| compound | space group | system | measured | functional | remark | result |
|---|---|---|---|---|---|---|
| zinc-blende GaAs | - | ε$_{biax}$ = -3% in the (111) plane | unstrained GaAs (F-43m): hole mass = 0.45 m_e (valence band mass) | PBE | - | directionally averaged hole effective mass (harmonic mean) 0.059 m0; strain-induced change in total energy 21.36 meV/atom; mean in-plane normal stress in the tension-positive convention -4.958 GPa |
| zinc-blende InP | F-43m | - | hole mass = 0.4 m_e (298 K) | PBE+D3 | - | directionally averaged hole effective mass (harmonic mean) 0.119 m0 |
| ordered Ga$_{0.5}$Al$_{0.5}$P | No. 115 | - | - | PBEsol | - | directionally averaged hole effective mass (harmonic mean) 0.287 m0; G$_{Hill}$ 49.18 GPa; Hill Young's modulus E$_H$ 123.9 GPa; elastic stiffness c11 160.8 GPa; elastic stiffness c12 33.48 GPa |
| diamond (C) | - | - | hole mass = 0.75 m_e (diamond, 300 K, density-of-states) | SCC-DFTB (tight binding) | - | directionally averaged hole effective mass (harmonic mean) 0.438 m0 |
| wurtzite CuCl | P63mc | - | CuCl (F-43m): hole mass = 1.8 m_e (single crystal) | PW91 | - | directionally averaged hole effective mass (harmonic mean) 0.914 m0 |
| zinc-blende AlAs | No. 216 | ε$_{biax}$ = +0.8% in the (111) plane | - | PBEsol | - | directionally averaged hole effective mass (harmonic mean) 0.227 m0; strain-induced change in total energy 1.386 meV/atom; mean in-plane normal stress in the tension-positive convention 1.232 GPa |
| AlBN$_2$ | No. 156 | -1.5% strain applied along the [1-100] axis | - | PBEsol | - | directionally averaged hole effective mass (harmonic mean) 0.848 m0; G$_{Hill}$ 146.2 GPa; Hill Young's modulus E$_H$ 369.3 GPa; strain-induced change in total energy 2.225 meV/atom; axial stress under uniaxial loading (tensile positive) -5.816 GPa |
| MgAl$_2$O$_4$ spinel | No. 227 | -3% strain applied along the [001] axis | - | PBE+D3(BJ) | doubtful | directionally averaged hole effective mass (harmonic mean) 1.345 m0 |